cubic V₆AuGa (Pm3̄, cubic); DFT (r2SCAN); avg. Bader charge (V): 0.54 e; avg. Bader charge (Au): -2.05 e; avg. Bader charge (Ga): -1.18 e
monoclinic La₂CuIn₂ (C2/m, monoclinic); DFT (r2SCAN); avg. Bader charge (La): 1.34 e; avg. Bader charge (Cu): -0.71 e; avg. Bader charge (In): -0.98 e
Sc8C3NSe3 (R-3m); DFT (r2SCAN); avg. Bader charge (Sc): 1.65 e; avg. Bader charge (C): -2.34 e; avg. Bader charge (N): -1.93 e; avg. Bader charge (Se): -1.43 e
monoclinic Al₄TiO₈ (C2/m, monoclinic); DFT (r2SCAN); avg. Bader charge (Al): 2.58 e; avg. Bader charge (Ti): 2.39 e; avg. Bader charge (O): -1.59 e
trigonal FeNi₃Ga₂ (P3̄m1, trigonal); DFT (r2SCAN); avg. Bader charge (Fe): 0.47 e; avg. Bader charge (Ni): -0.35 e; avg. Bader charge (Ga): 0.29 e
cubic MoMn₄Al (F4̄3m, cubic); DFT (r2SCAN); avg. Bader charge (Mo): -0.07 e; avg. Bader charge (Mn): -0.24 e; avg. Bader charge (Al): 1.03 e
tetragonal NaAg₃Br₄ (I4̄2m, tetragonal); r2SCAN+rVV10; avg. Bader charge (Na): 0.87 e; avg. Bader charge (Ag): 0.48 e; avg. Bader charge (Br): -0.58 e
Zr2AlN (R-3m); DFT (r2SCAN); avg. Bader charge (Zr): 1.47 e; avg. Bader charge (Al): -1.00 e; avg. Bader charge (N): -1.94 e
scheelite-type LiBiF₄; DFT (r2SCAN); avg. Bader charge (Li): 0.92 e; avg. Bader charge (Bi): 2.29 e; avg. Bader charge (F): -0.80 e
triclinic CsTiPSe₅ (P1̄, triclinic); r2SCAN+rVV10; avg. Bader charge (Cs): 0.80 e; avg. Bader charge (Ti): 1.72 e; avg. Bader charge (P): 0.51 e; avg. Bader charge (Se): -0.61 e
cubic TlAg₃HfTe₄ (P4̄3m, cubic); r2SCAN+rVV10; avg. Bader charge (Tl): 0.51 e; avg. Bader charge (Ag): 0.13 e; avg. Bader charge (Hf): 1.70 e; avg. Bader charge (Te): -0.65 e
monoclinic LaZn₂Al₃ (C2/m, monoclinic); DFT (r2SCAN); avg. Bader charge (La): 1.39 e; avg. Bader charge (Zn): -1.36 e; avg. Bader charge (Al): 0.44 e